DFT results

Q: What does r²SCAN+rVV10 give for the reaction P-O + HF → P-F + H-O of one molecule with one P-O bond in borophosphosilicate glass with three B and two P to 14 Si (modelled as Si28B6P4O75) (at one 1.56 Å bond picked for a low transition state, with the attacked P bonded to 4 O, and the leaving O to 1 P and 1 Si at an angle of 147° to the bond) (remark: the glass is a bond-switching model; other bonds change too; the highest of 3 saddles; the H passes by way of another atom; a higher saddle may lie on the way)?
A: The ZPE correction to the barrier measured from the separated reactants (free gas and empty glass) is 0.04 eV.

Task: estimate the DFT-r2SCAN result for Y on Hf's site near the interface of monoclinic HfO2(001) on amorphous SiO2 (distance from interface 2 into m-HfO$_2$: 0.9 Å, site bonded to 7 oxygen atoms) (remark: one site in one model; a metastable level in HSE06; the same calculation in HSE06 missed its lab check).
Answer: defect level (+1/0) measured from the valence band edge of monoclinic HfO$_2$ 0.55 eV and defect level (0/-1) measured from the valence band edge of monoclinic HfO$_2$ 0.81 eV